crystal; space group; case; theory; remark; result
Mg-substituted polar orthorhombic HfO2 with Mg on 6.25% of cation sites and 3.12% of the O sites vacant to compensate it; -; (001) epitaxial film, biaxial strain of -2%, alloy modelled by one Hf30Mg2O62 SQS, spatially uniform switching where the spacer layers turn polar and the polar layers turn into spacers; HSE06 on r²SCAN+rVV10 geometries; not checked against measurements; switching barrier 64.7 meV per formula unit
the reactant complex of the gas-phase ligand exchange Rh(EtCp)(CO)2 + AlCl3 → RhCl(CO)2 + Al(EtCp)Cl2; -; singlet; PBE0-D3(BJ)//ωB97X-D3(BJ); not checked against measurements; enthalpy at 298 K relative to the separated reactants -115.8 kJ/mol
tantalum hemicarbide; P-3m1; scandium dopant on a tantalum site (Sc_Ta); optB86b-vdW on r²SCAN geometries; not checked against measurements; solution energy (against bulk Sc and bulk Ta) 0.46 eV
β-gallium oxide; C2/m; lithium-fluorine pair (Li_Ga–F_O), charge +2, spin 3/2, on the Ga site with 4 O at a mean 1.84 Å and the O site with 4 Ga at a mean 2.01 Å, about Cs symmetry, nucleus: F with 1 Li at 1.79 Å and 1 Ga at 2.10 Å, part of the defect, 3.24 Å from the atom with the most spin; HSE06; the ground state is unsure; net spin on the atom (in its Voronoi cell) -0.001 electrons
gas-phase reaction GeClF3 + HF → GeF4 + HCl; -; -; CCSD(T)//ωB97X-D3(BJ); "the same calculation in ωB97M-V missed its lab check on activation energies; its basis overbinds saddles with such heavy atoms, so the barrier is probably too low"; activation enthalpy at 298 K (from separated reactants, singlet path) 102.6 kJ/mol
bare MgO(100); -; "band of the antisymmetric deformation of CH3 bonded to N (mixed with the antisymmetric deformation of CH3 bonded to Si; 4 modes per cell) at the reacting site after the step SiMe3(NMe2) → SiMe3* + NMe2*, 1.4 nm² cell"; HSE06-D3(BJ); "not checked against measurements; the product may have lower forms"; infrared intensity (per cell, field normal to the surface) 4.2 km/mol
interstitial Mo in amorphous Y2O3; -; q = 0, ensemble mean over amorphous models, lowest-energy site in each; HSE06 on r²SCAN geometries; "not checked against measurements; a learned potential made the glass; charge or spin leaves the guest in some cells; the glass settled further in some cells"; solution energy (against a free Mo atom) -1.49 eV
neutral complex [Fe(NO3)2(H2O)3] in water; -; "pentagonal bipyramidal, quintet, ligand bound by 4 O; ligand, in any protonation state: nitrate"; B3LYP-D4/C-PCM with no outer waters; -; "O-H bond length of the most positive H 0.972 Å; zero-point energy 272.9 kJ/mol; coordination number of Fe 7"
gallium nitride; -; boron-arsenic pair (B_Ga–As_N), net charge +2 e; r2SCAN; -; Bader charge of Ga (one atom 3.9 Å from the defect's centre) 1.53 e
Tb-doped monoclinic Hf0.5Zr0.5O2 (P21/c) with Tb on 6.25% of cation sites and charge-compensating vacancies on 1.56% of O sites; -; zero stress, one Hf15Zr15Tb2O63 special quasirandom structure (SQS); HSE06; -; "mean static permittivity (at fixed strain) 17.9; lowest principal static permittivity (at fixed strain) 15.5; middle principal static permittivity (at fixed strain) 18.4; highest principal static permittivity (at fixed strain) 19.9"
fluorinated m-HfO2(-111) slab with 18.3 F atoms per nm² of surface; -; "surface Hf atom (bonded to 4 F and O, and to O and C of the adsorbate; 0.2 Å below the adsorbate-free surface's top heavy atom) beside intact adsorbed AlMe2(OiPr), surface concentration Γ = 0.76 nm⁻²"; r²SCAN ΔSCF on r²SCAN+rVV10 geometries; "its lab check passed, but had no case like this; the surface is metastable, as it has a lower form; a bond of the surface opens; less sure, as electrons probably drifted into a level that the hole pulls down; less sure for a transition metal in a compound"; "core-level Hf 4f7/2 binding-energy shift (relative to the substrate's own line) 1.19 eV; final-state (screening) part of the Hf 4f7/2 shift (relative to the substrate's own line) 0.54 eV"
an adlayer of C2H4 on Ir(100); -; 1.19 nm² cell; optB88-vdW//rev-vdW-DF2; -; "mean adsorption energy per adsorbate (negative if bound) (0.8 per nm²) -1.63 eV; mean adsorption energy per adsorbate (negative if bound) (1.7 per nm²) -1.62 eV; mean adsorption energy per adsorbate (negative if bound) (2.5 per nm²) -1.61 eV; mean adsorption energy per adsorbate (negative if bound) (3.4 per nm²) -1.60 eV; mean adsorption energy per adsorbate (negative if bound) (4.2 per nm²) -1.59 eV; mean adsorption energy per adsorbate (negative if bound) (5.0 per nm²) -1.49 eV"
the reaction CH2NH2* → CHNH2* + H* on Si-terminated Mo5Si3(110); -; -; rev-vdW-DF2; not checked against measurements; reaction energy (each species adsorbed separately) -0.06 eV
Ni(CO) adsorbed on Si-terminated NiSi2(111) precovered with 10.4 Si per nm²; -; 1.15 nm² cell; rev-vdW-DF2; -; "shortest bond from adsorbate Ni to surface Si 2.38 Å; shortest bond from adsorbate Ni to surface Ni 2.42 Å; Ni-C bond length within the adsorbate 1.76 Å; C-O bond length within the adsorbate 1.16 Å"
amorphous In-Zn-O with In:Zn = 1:1; -; "O atom (bonded to 4 In; 3.30 Å from the defect) at an O vacancy (charge 0; the missing O was bonded to 3 In and 1 Zn; nearest metals Zn at 1.6 Å, In at 2.0 Å, In at 2.0 Å, In at 2.9 Å and In at 3.1 Å)"; r2SCAN; "not checked against measurements; a learned potential made the glass; with the core hole its sign may differ"; "initial-state O 1s binding-energy shift (relative to its element's mean in the defect-free film) 0.27 eV; initial-state O 1s binding-energy shift (relative to the same atom without the defect) 0.02 eV"
C; Fd-3m; Be on C's site next to a vacancy of C, charge -1, spin 1/2, about Cs symmetry, nucleus: C with 4 C at 1.51 to 1.55 Å, 1.51 Å from the atom with the most spin; HSE06; -; "isotropic ¹³C hyperfine coupling a -18.0 MHz; axial ¹³C hyperfine coupling b (A∥ = a + 2b) 1.07 MHz; net spin on the atom (in its Voronoi cell) -0.004 electrons; net s spin on the atom (in its PAW sphere) -0.003 electrons; net p spin on the atom (in its PAW sphere) -0.012 electrons"
C impurity at the coincidence-matched Ru(0001)/bilayer-graphene heterointerface; -; 0.82 nm² per solute atom, 13:16 coincidence of surface unit cells, 13.9° in-plane rotation, strain in graphene of -1% and -1%; RPBE+D4; "the same calculation in r2SCAN missed its lab check; an idealized interface, with no sites tried inside the graphene; its dispersion energy is unsure; its electronic state is unsure"; Rice-Wang change in the work of separation per solute atom (negative if embrittling) (solute on the graphene fracture surface) 5.41 eV
gas-phase protolysis Ir(acac)(cod) + CH3CH(CH3)OH → Ir(CH3CH(CH3)O)(cod) + Hacac; -; Hacac: acetylacetone (enol), acac: acetylacetonate, cod: 1,5-cyclooctadiene; ωB97X-D3(BJ); -; "reaction entropy at 298 K and 1 bar 6.4 J/(mol K); zero-point contribution to the reaction enthalpy -3.4 kJ/mol"
amorphous Ga-Zn-O with Ga:Zn = 1:2; -; "Zn atom (bonded to 4 O; 3.29 Å from the defect) at an O vacancy (charge 0; the missing O was bonded to 4 Zn; nearest metals Zn at 1.5 Å, Zn at 1.6 Å, Zn at 1.9 Å, Zn at 2.2 Å and Zn at 3.1 Å)"; r2SCAN; "not checked against measurements; a learned potential made the glass; with the core hole its sign may differ"; "initial-state Zn 1s binding-energy shift (relative to its element's mean in the defect-free film) -0.07 eV; initial-state Zn 1s binding-energy shift (relative to the same atom without the defect) 0.08 eV"
Ru(0001)-(2×2) with 0.25 ML of O in hcp sites; -; C atom (bonded to 3 H and O) of intact adsorbed Hf(MeCp)2Me(OMe), surface concentration Γ = 0.57 nm⁻²; r²SCAN ΔSCF on r²SCAN+rVV10 geometries; "its lab check passed, but had no case like this; at best metastable, as a reacted form is lower"; core-level C 1s binding energy (from the Fermi level, calibrated to one measured line) 285.55 eV
non-crystalline In–Ga–Zn oxide with [In]:[Ga]:[Zn] = 2:1:3; -; "O atom (of a hydroxyl; neighbours Zn at 2.03 Å (which has 3 O), Zn at 2.10 Å (3 O), Zn at 2.10 Å (4 O); H at 1.010 Å; 1.01 Å from the defect) at interstitial H (charge -1; as a hydroxyl; nearest metals Zn at 2.5 Å, Ga at 2.7 Å, Zn at 2.7 Å, In at 2.9 Å and In at 2.9 Å)"; HSE06 ΔSCF on r²SCAN geometries; "a learned potential made the glass; it may ionize in a larger cell; metals trap two of the electrons, and in HSE06 such forms are almost never as stable as charge +1; includes a lasting rearrangement of the glass; without the cell's charged background, about 0.2 eV higher per unit of positive charge"; core-level O 1s binding-energy shift (relative to its element's mean in the defect-free film) 0.58 eV
AlN(10-10) with every surface Al capped by one NH2 and every surface N by one H; -; "reaction N-AlMeCl* + N → N-AlCl(CH2)* + NH (hydrogen abstraction by a radical; following N-H* + AlMe2Cl → N-AlMeCl* + CH4; the grafted Al is bonded to one N and one NH2 of the surface), periodic cell with a 0.93 nm² cross section"; r²SCAN+rVV10; -; zero-point correction to the reaction energy (from the separated reactants to the separated products) -0.17 eV
platinum dialuminide; Fm-3m; fluorite lattice, stretched by the same strain in all directions in the (100) plane, thickness free to change; r2SCAN; past the first instability in r2SCAN; "strain normal to the plane (at 12% biaxial strain) -9.5 %; strain normal to the plane (at 14% biaxial strain) -10.5 %; strain normal to the plane (at 16% biaxial strain) -11.4 %; strain normal to the plane (at 18% biaxial strain) -12.2 %; strain normal to the plane (at 20% biaxial strain) -12.7 %; strain normal to the plane (at 22% biaxial strain) -13.3 %"
the reaction Mo(N(CH3)2)4* → Mo(CH3NCH2)(N(CH3)2)3* + H* on Mo(110) precovered with 5.7 CH3 per nm²; -; 1.75 nm² cell; RPBE//rev-vdW-DF2; -; energy of the transition state less that on the clean surface, both relative to the gas 4.17 eV